First-principles data

r2SCAN run on alpha-quartz silicon dioxide in P3_221, no. 154, interstitial F paired with a substitutional B impurity at the Si site, charge -1, C1 symmetry, atom: the defect's B, with 3 O as neighbours finished: largest eigenvalue of the on-site force-constant matrix (all other atoms held fixed) = 52.2 eV/Å², self-force constant along the middle principal axis with the rest of the lattice frozen = 51.2 eV/Å², on-site force constant along the softest direction (all other atoms fixed) = 12.5 eV/Å²
PBEsol ΔSCF on r²SCAN+rVV10 geometries run on clean (0001)-oriented α-Al2O3 surface, Si atom (bonded to 3 C and Cl) of intact adsorbed SiMe3Cl, at a coverage of 0.73/nm² (remark: its lab check passed, but had no case like this; at best metastable, as a reacted form is lower) finished: binding energy Eb of the silicon 2p3/2 level with respect to the vacuum level of the surface without adsorbates (calibrated to one measured line) = 106.97 eV